Ag2Sb2MnS6 in C2/m / DFT-r2SCAN / average volume per atom: 21 Å^3/atom